Task: estimate the harmonic transition-state theory on rev-vdW-DF2 result for cyclo[CCCH2CH2CCCH2CH]* + * → cyclo[CCCH2CHCCCHCH2]* + H* over Rh(211) (remark: this method missed its lab check on barriers).
Answer: log10 of the forward rate constant in s⁻¹ (200 °C) 7.1, log10 of the forward rate constant in s⁻¹ (300 °C) 8.2, log10 of the forward rate constant in s⁻¹ (400 °C) 8.9 and log10 of the backward rate constant in s⁻¹ (300 °C, per site at unit coverages) 6.3

Task: estimate the harmonic transition-state theory on optB88-vdW//rev-vdW-DF2 result for I transfer from adsorbed Al(acac)I to the Al/Sc-terminated Al3Sc(111) surface to leave adsorbed Al(acac) (acac: acetylacetonate) (remark: the same calculation in rev-vdW-DF2 missed its lab check on barriers).
Answer: log10 of the forward rate constant in s⁻¹ (200 °C) 9.3, log10 of the forward rate constant in s⁻¹ (300 °C) 10.1, log10 of the forward rate constant in s⁻¹ (400 °C) 10.7 and log10 of the backward rate constant in s⁻¹ (300 °C, per site at unit coverages) 10.9

Task: estimate the harmonic transition-state theory on r²SCAN+rVV10//rev-vdW-DF2 result for dissociation of adsorbed NO into N* and O* on Mo(110) at an O precoverage of 10.7 nm⁻² (supercell area of 1.12 nm²) (remark: the same calculation in rev-vdW-DF2 missed its lab check on clean surfaces' barriers; the layer rearranges into a higher form than its reference, and a lower one may exist; the layer has a lower arrangement that the search missed; the barrier may be too high, as the path starts above the reactants' lowest state; no saddle was found on the path).
Answer: log10 of the forward rate constant in s⁻¹ (200 °C) 8.5, log10 of the forward rate constant in s⁻¹ (300 °C) 9.4, log10 of the forward rate constant in s⁻¹ (400 °C) 10.0 and log10 of the backward rate constant in s⁻¹ (300 °C, per site at unit coverages) -20.3

Task: estimate the harmonic transition-state theory on RPBE//rev-vdW-DF2 result for the surface reaction COOH* → CO2* + H* on the Al-terminated γ-TiAl(110) surface.
Answer: log10 of the forward rate constant in s⁻¹ (200 °C) 6.0, log10 of the forward rate constant in s⁻¹ (300 °C) 7.3, log10 of the forward rate constant in s⁻¹ (400 °C) 8.1 and log10 of the backward rate constant in s⁻¹ (300 °C, per site at unit coverages) -1.9

Q: What does harmonic transition-state theory on optB88-vdW//rev-vdW-DF2 give for the splitting of surface-bound OH into adsorbed hydrogen and oxygen atoms on Si-terminated Mo3Si(110) (remark: the same calculation in rev-vdW-DF2 missed its lab check on barriers)?
A: The log10 of the forward rate constant in s⁻¹ (200 °C) is 2.8, the log10 of the forward rate constant in s⁻¹ (300 °C) is 4.5, the log10 of the forward rate constant in s⁻¹ (400 °C) is 5.7 and the log10 of the backward rate constant in s⁻¹ (300 °C, per site at unit coverages) is 5.5.

Task: estimate the harmonic transition-state theory on optB88-vdW//rev-vdW-DF2 result for the reaction Ni(Me-amd)* + H* → Ni* + HMe-amd* on Al/Ni-terminated NiAl(110) (HMe-amd: N,N'-dimethylacetamidine, Me-amd: N,N'-dimethylacetamidinate) (remark: the same calculation in rev-vdW-DF2 missed its lab check on barriers; the saddle is only one stage's, and another may be higher; DFT didn't follow the whole path).
Answer: log10 of the forward rate constant in s⁻¹ (200 °C, per site at unit coverages) 1.4, log10 of the forward rate constant in s⁻¹ (300 °C, per site at unit coverages) 3.5, log10 of the forward rate constant in s⁻¹ (400 °C, per site at unit coverages) 4.9 and log10 of the backward rate constant in s⁻¹ (300 °C, per site at unit coverages) 11.4

Q: What does harmonic transition-state theory on r²SCAN+rVV10//rev-vdW-DF2 give for the reaction CH3N(C)CH2CNCH3* → CH3N(C)CH2CNCH2* + H* on Co(0001) (remark: the same calculation in rev-vdW-DF2 missed its lab check on barriers; its magnetic state may differ from rev-vdW-DF2's)?
A: The log10 of the forward rate constant in s⁻¹ (200 °C) is -0.1, the log10 of the forward rate constant in s⁻¹ (300 °C) is 2.2, the log10 of the forward rate constant in s⁻¹ (400 °C) is 3.7 and the log10 of the backward rate constant in s⁻¹ (300 °C, per site at unit coverages) is 8.2.

Q: What does harmonic transition-state theory on RPBE//rev-vdW-DF2 give for dissociation of adsorbed CH3NH2 into CH3NH* and H* on Al-terminated θ-CuAl2(001)?
A: The log10 of the forward rate constant in s⁻¹ (200 °C) is 4.8, the log10 of the forward rate constant in s⁻¹ (300 °C) is 6.3, the log10 of the forward rate constant in s⁻¹ (400 °C) is 7.4, the log10 of the backward rate constant in s⁻¹ (300 °C, per site at unit coverages) is 4.0 and the log10 of the reaction probability per collision from the gas (300 °C) is -5.4.

Task: estimate the harmonic transition-state theory on RPBE//rev-vdW-DF2 result for the reaction TiCpNCl2* + H* → TiCpNCl* + HCl* on N/Ti-terminated TiN(100) (remark: a lower minimum lies just before the saddle; probably too high; only an estimate, as no saddle converged; a reactant or product has no intact minimum).
Answer: log10 of the forward rate constant in s⁻¹ (200 °C, per site at unit coverages) -4.7, log10 of the forward rate constant in s⁻¹ (300 °C, per site at unit coverages) -1.2 and log10 of the forward rate constant in s⁻¹ (400 °C, per site at unit coverages) 1.3

Task: estimate the harmonic transition-state theory on r²SCAN+rVV10//rev-vdW-DF2 result for cleavage of iodine from surface-bound SiH2I2, with SiH2I and I both staying adsorbed, on tetragonal WSi2(112) terminated by silicon (remark: the same calculation in rev-vdW-DF2 missed its lab check on barriers).
Answer: log10 of the forward rate constant in s⁻¹ (200 °C) 10.4, log10 of the forward rate constant in s⁻¹ (300 °C) 10.8, log10 of the forward rate constant in s⁻¹ (400 °C) 11.1, log10 of the backward rate constant in s⁻¹ (300 °C, per site at unit coverages) -2.8 and log10 of the reaction probability per collision from the gas (300 °C) -0.7

Task: estimate the harmonic transition-state theory on RPBE//rev-vdW-DF2 result for the splitting of surface-bound NbCl into adsorbed niobium and chlorine atoms on Si-terminated NbSi2(10-12).
Answer: log10 of the forward rate constant in s⁻¹ (200 °C) -2.5, log10 of the forward rate constant in s⁻¹ (300 °C) 0.1 and log10 of the forward rate constant in s⁻¹ (400 °C) 1.9

Q: What does harmonic transition-state theory on r²SCAN+rVV10//rev-vdW-DF2 give for the reaction iPr-dad* → 2 CH3CH(CH3)NCH* on Al/Co-terminated CoAl(110) (iPr-dad: 1,4-diisopropyl-1,4-diazabutadiene) (remark: the same calculation in rev-vdW-DF2 missed its lab check on barriers; the slab's lower magnetic state isn't used)?
A: The log10 of the forward rate constant in s⁻¹ (200 °C) is 10.5, the log10 of the forward rate constant in s⁻¹ (300 °C) is 11.0, the log10 of the forward rate constant in s⁻¹ (400 °C) is 11.4, the log10 of the backward rate constant in s⁻¹ (300 °C, per site at unit coverages) is 3.4 and the log10 of the reaction probability per collision from the gas (300 °C) is 0.0.

Q: What does harmonic transition-state theory on r²SCAN+rVV10//rev-vdW-DF2 give for the surface reaction Al(C2H5)2(ads) + Ta(CH3)3Cl2(ads) → Al(C2H5)2Cl(ads) + Ta(CH3)3Cl(ads) on Al-terminated Al3Ta(110) (remark: the same calculation in rev-vdW-DF2 missed its lab check on barriers; an adsorbed state has a lower form, perhaps behind a barrier; a lower minimum lies just before the saddle)?
A: The log10 of the forward rate constant in s⁻¹ (200 °C, per site at unit coverages) is 13.0, the log10 of the forward rate constant in s⁻¹ (300 °C, per site at unit coverages) is 13.1 and the log10 of the forward rate constant in s⁻¹ (400 °C, per site at unit coverages) is 13.1.

Task: estimate the harmonic transition-state theory on rev-vdW-DF2 result for the reaction AlH(CH3)F* → AlHF* + CH3* on Al-terminated RuAl(100) (remark: this method missed its lab check on barriers).
Answer: log10 of the forward rate constant in s⁻¹ (200 °C) -0.8, log10 of the forward rate constant in s⁻¹ (300 °C) 1.5, log10 of the forward rate constant in s⁻¹ (400 °C) 3.2, log10 of the backward rate constant in s⁻¹ (300 °C, per site at unit coverages) 6.2 and log10 of the reaction probability per collision from the gas (300 °C) 0.0

Task: estimate the harmonic transition-state theory on RPBE//rev-vdW-DF2 result for the reaction COH* → OH* + C* on Ni/Si-terminated NiSi(010) (axes b < a < c).
Answer: log10 of the forward rate constant in s⁻¹ (200 °C) 6.4, log10 of the forward rate constant in s⁻¹ (300 °C) 7.5, log10 of the forward rate constant in s⁻¹ (400 °C) 8.2 and log10 of the backward rate constant in s⁻¹ (300 °C, per site at unit coverages) -2.3

Q: What does harmonic transition-state theory on r²SCAN+rVV10//rev-vdW-DF2 give for SiH2Cl(ads) → SiHCl(ads) + H(ads) on Si-terminated IrSi(011) (axes b < a < c) (remark: the same calculation in rev-vdW-DF2 missed its lab check on barriers)?
A: The log10 of the forward rate constant in s⁻¹ (200 °C) is 10.8, the log10 of the forward rate constant in s⁻¹ (300 °C) is 11.2, the log10 of the forward rate constant in s⁻¹ (400 °C) is 11.6 and the log10 of the backward rate constant in s⁻¹ (300 °C, per site at unit coverages) is 7.7.